DFT results

With DFT (PBE), we obtain for Mn4Pt5Ni7 (Cmm2) (remark: doubtful: it includes the strain energy of another functional's geometry) a formation enthalpy of -0.23 eV per atom. Calculations on BaSrFe4P3Br3 (Amm2) with DFT-LDA yield a calculated band gap of 0.00 eV. With HSE06@PBE, we obtain for Ge-III(001) surface (10.5 Å film, hydrogen-capped) a calculated band gap of 1.68 eV. With r2SCAN meta-GGA, we obtain for the (010) surface of TaW (P2/m) (15.9 Å film) a near-Fermi-level density of states (DOS, window half-width ≈ 0.2 eV) of 0.813 states/eV per atom. With DFT (PBEsol), we obtain for In3AsSb2(100) surface (I-4m2) (6.8 Å film) an IP of 4.63 eV. Calculations on Ni3Au2(10-11) surface (R-3m) (9.4 Å film) with DFT (PBE) (remark: doubtful: it includes the strain energy of another functional's geometry) yield an E_surf of 1.43 J/m2. With rVV10, we obtain for neutral antisite Re on the Mo sublattice (site 1 of 3) in Mo3ReS7Te (P3m1) (36-atom cell, from the pure elements) an E_f of 1.81 eV. Calculations on a freestanding sheet of WSSe (under -1% of biaxial strain in its plane) with r2SCAN+rVV10 (remark: doubtful) yield an IP of 5.26 eV. Calculations on Ga3P2As(11-20) surface (P3m1) (7.7 Å film) with DFT (PBE) yield an IP of 5.21 eV. Calculations on Fe2Co3PtNi2 (Pmmm) with MACE-MPA-0 (machine-learned potential) yield a bulk elastic modulus of 197 GPa. With PET-OMAD-S (machine-learned potential), we obtain for the (111) surface of C (Fd-3m) (10.3 Å film, hydrogen-capped) a surface formation energy with respect to the bulk and H2 molecules of -0.910 J/m2. With DFT-LDA, we obtain for MgGeO3(100) surface (C2/m) (10.7 Å film) a conduction band minimum below the vacuum level of 4.92 eV. With PBE0@PBE, we obtain for the (110) surface of zinc-blende GaN (F-43m) (9.7 Å film) a calculated smallest valence-to-conduction band gap at the same k-point of 3.297 eV. In experiments on bulk GaN (zincblende, F-43m), the band gap is 3.23 eV (direct, modulated photoreflectance). With rev-vdW-DF2, we obtain for a freestanding sheet of ordered WS0.25Se1.75 (Cm) (2 layers) (remark: doubtful) a conduction band minimum below the vacuum level of 3.77 eV. With DFT (PBE), we obtain for Fe3Co2Ni(110) surface (P4/mmm) (8.1 Å film) a net magnetic moment μ of 2.09 Bohr magnetons per atom. With HSE06@PBE, we obtain for β-Ga2O3(100) surface (C2/m) (17.9 Å film) a calculated band gap of 3.98 eV. Experiment gives bulk Ga2O3 (β, C2/m) an optical gap of 4.7 eV (single crystal, (100) face, UV transmission). With MACE-MPA-0 (machine-learned potential), we obtain for substitutional S on the I site (site 1 of 2) in Sc8P3I3 (P-1) (1 in 6) a ΔE_sub of -2.95 eV. With PBE+rVV10L, we obtain for a neutral vacancy on the Ge sublattice (site 4 of 5) in Ge5C (P-1) (24-atom cell) a near-Fermi-level density of states (DOS, window half-width ≈ 0.4 eV) of 0.259 states/eV per atom. With DFT-LDA, we obtain for P substituting for Se (next to 4 Ga and 2 In) in InGaSe2 (P4/mmm) (1 in 16) a near-Fermi-level density of states (DOS, window half-width ≈ 0.4 eV) of 0.389 states/eV per atom. With DFT (PBEsol), we obtain for the (10-10) surface of TiNbRu4Al2 (R-3m) (3.7 Å film) a near-Fermi-level density of states (DOS, window half-width ≈ 0.2 eV) of 0.974 states/eV per atom. Calculations on La4Sc3InO12 (P-1) with DFT (PBEsol) yield a ΔH_mix relative to LaInO3 (Pnma) and LaScO3 (Pnma) of 0.815 meV per atom. With DFT (PBEsol), we obtain for the (001) surface of epsilon-FeSi (P213) (6.6 Å film) a net magnetic moment μ of 0.33 Bohr magnetons per atom. With DFT (PBEsol), we obtain for ordered PbS0.5Te0.25Se0.25 (Fmm2) (remark: doubtful: the gap is so narrow that the bands may be inverted) a harmonic mean of the directional hole effective masses of 0.089 m_0. With DFT (PBEsol), we obtain for TlInBi2 (Pmma) (remark: doubtful) a near-Fermi-level density of states (DOS, window half-width ≈ 0.2 eV) of 0.435 states/eV per atom.